First-principles data

## fluorinated rutile SnO2(110) surface with F coverage of 9.3 nm⁻², ligand transfer F* + AlCl(CH3)2 → Cl* + AlF(CH3)2, which hands Cl to a top Sn atom (originally bonded to 5 O and 1 F), 1.29 nm² cell
RPBE//r2SCAN+rVV10 results
remark: not checked against measurements; other bonds change too; sensitive to the slab's thickness
overall reaction energy, separated reactants to separated products: -0.29 eV

## monoclinic hafnium dioxide (P21/c), iron-for-hafnium substitution, charge -2, 4 unpaired electrons, no free-carrier scattering, 1e20 defects/cm³, averaged over directions
r2SCAN + T-matrix and Boltzmann transport results
remark: this method missed its lab check on dopants that give free carriers; the defect's scattering is probably a little low; leaves out scattering by the defect's spin or reorientation; the host's anharmonic force constants fit less well than usual
lattice contribution to the thermal conductivity at 200 K: 16.8 W/m-K
lattice contribution to the thermal conductivity at 400 K: 8.53 W/m-K
lattice contribution to the thermal conductivity at 600 K: 5.91 W/m-K

## amorphous In-Ga-Zn oxide (In:Ga:Zn = 1:2:1), Ga atom (bonded to 4 O; 3.69 Å from the defect) at an O vacancy (charge +2; the missing O was bonded to 1 In and 3 Ga; nearest metals In at 2.0 Å, Ga at 2.3 Å, Ga at 2.3 Å, Ga at 2.6 Å and Ga at 3.4 Å)
LAK on r2SCAN geometries results
remark: such values missed their lab check; a learned potential made the glass; includes a lasting rearrangement of the glass
⁷¹Ga NMR quadrupolar coupling parameter C_Q: 12.8 MHz

## trinickel silicide (Pm-3m), gold diffusing by the vacancy mechanism, on Ni's site, paired with a vacancy of Ni, rich limits set by the pure elements or spontaneous vacancies, ignoring other compounds
DFT (r2SCAN) results
remark: this method missed its lab check; an upper bound; diffusion in real samples may be far faster
activation energy of diffusion with equilibrium vacancies, Ni-rich: 2.50 eV
activation energy of diffusion with equilibrium vacancies, Si-rich: 1.92 eV

## acacH* → acac* + H* on Al/Ru-terminated RuAl(110), Hacac: acetylacetone (enol), acac: acetylacetonate
r2SCAN+rVV10//rev-vdW-DF2 results
remark: the same calculation in rev-vdW-DF2 missed its lab check; the slab's lower magnetic state isn't used
activation energy from the adsorbed reactant: 0.44 eV
apparent activation energy relative to the gas-phase reactant: -1.57 eV

## GaAlAs2:Si (P-4m2, 12.5% of Al sites, [Si] = 1.4×10²¹ cm⁻³), ordered alloy, periodic array of neutral dopants, at the undoped r2SCAN lattice, no spin-orbit coupling
HSE06 on r2SCAN geometries results
remark: this method missed its lab check
theoretical E_g(doped) − E_g(undoped), taken between host-like band edges: -0.025 eV

## carbon (Fd-3m), complex formed by a substitutional magnesium impurity and a substitutional aluminum impurity, charge +1, spin 1, about C3v symmetry
PBEsol on HSE06 geometries results
integrated spin density summed over all Al sites: 0.00 electrons
integrated spin density summed over all C sites: 1.90 electrons
integrated spin density summed over all Mg sites: 0.10 electrons

## six-coordinate site of α-AlF3(01-12), reaction AlCl* + 2 F* → Al vacancy + AlF2Cl(g) at a top Al atom (originally bonded to 6 F), 1.92 nm² cell
HSE06-D3(BJ)//r2SCAN+rVV10 results
remark: not checked against measurements
desorption energy (E_des) of the etch product: 5.21 eV

## ordered Hf0.5Zr0.5O2 (Pc), nitrogen at an interstitial site, net spin 0 μB at charge +1 and 1 μB at charge 0
HISS + one-dimensional multiphonon theory with HSE06 coupling results
remark: a lower electronic state was found; one vibration describes it poorly; the carrier changes its orbital on the way; from an extrapolated curve; other routes probably dominate; such values missed their lab check badly, and real capture can be far faster
direct multiphonon electron capture cross-section at room temperature, charge state +1: 1.9e-16 cm²

## beta-Ga2O3 (C2/m), Mg on Ga's site next to Sn on Ga's site, charge 0, on the Ga site with 6 O at 1.94 to 2.07 Å, atom: Mg with 6 O at 1.99 to 2.17 Å, part of the defect
r2SCAN ΔSCF results
remark: such values missed their lab check, which had only other elements; the frozen core may make Mg's shifts 10 to 20% too large
Mg 2p binding energy minus that of magnesium substituting for gallium in charge state -1: 0.45 eV
initial-state contribution to the Mg 2p core-level shift relative to substitutional Mg on the Ga site in charge state -1: 0.45 eV
core-hole screening contribution to the Mg 2p binding-energy shift with respect to substitutional Mg_Ga with charge -1: 0.00 eV

## amorphous In-Ga mixed oxide with a molar In-to-Ga ratio of 1:1, O atom (bonded to 2 In and 1 Ga; 3.00 Å from the defect) at an O vacancy with one H 3.0 Å away (charge +1; as H on metal; the missing O was bonded to 2 In and 2 Ga; the metals nearest to the vacant site are In at 2.2 Å, Ga at 2.4 Å, Ga at 2.4 Å, In at 2.8 Å and Ga at 3.4 Å)
LAK on r2SCAN geometries results
remark: such values missed their lab check; a learned potential made the glass
¹⁷O quadrupole coupling constant (C_Q): 5.58 MHz

## Ge atom inserted into amorphous Ta4N5, relaxed from the largest voids, mean over sites
RPBE on r2SCAN geometries results
remark: the same calculation in r2SCAN missed its lab check; a learned potential made the glass; other atoms move most in some hops; some hops end in hardly any well; single hops understate the barrier to diffusion
migration barrier of the lowest-energy single hop, relative to its starting site: 2.06 eV

## the reaction Pt(CH3)3(Cp)* → Pt(CH3)3* + (Cp)* on Pt(111)
harmonic transition-state theory on RPBE//rev-vdW-DF2 results
remark: only an estimate, as no saddle converged; the reactant is unbound in this method, so this means little
log₁₀ of the forward rate constant k_f (s⁻¹) at 200 °C: 3.7
log₁₀ of the forward rate constant k_f (s⁻¹) at 300 °C: 5.3
log₁₀ of the forward rate constant k_f (s⁻¹) at 400 °C: 6.4

## OH-terminated α-Al2O3(0001) with 15.3 bridging OH nm⁻², band of the O-H stretch of hydrogen-bonded OH bonded to two Al (one mode per cell) at the reacting site before the step Ru(dmbd)(CO)3 → Ru(dmbd)(CO)2* + CO (dmbd = 2,3-dimethylbutadiene), 1.4 nm² cell
r2SCAN+rVV10 results
remark: not checked against measurements
infrared band strength per cell for out-of-plane polarisation: 0.3 km/mol

## the reaction SiH2I2* → SiHI2* + H* on Si-terminated tetragonal MoSi2(112) precovered with 5.6 I per nm², 1.24 nm² cell
harmonic transition-state theory on rev-vdW-DF2 results
remark: this method missed its lab check on clean surfaces' barriers; the surface itself rearranges; the layer rearranges into a higher form than its reference, and a lower one may exist; the barrier may be far too high, as the path may not begin at the reactant's lowest pose; the search may have missed a lower arrangement of the layer
log10 of the backward rate constant in site⁻¹ s⁻¹ at 300 °C and unit coverages: 2.6

## (01-12) InF3, ligand transfer F* + SiCl4 → Cl* + SiFCl3, which hands Cl to a top In atom (originally bonded to 6 F), 1.17 nm² cell
ωB97M-V//r2SCAN+rVV10 results
remark: not checked against measurements
ΔE of the deepest bound state found vs. the separated reactants: -1.28 eV
energy of the separated products relative to the most strongly bound state found: 0.43 eV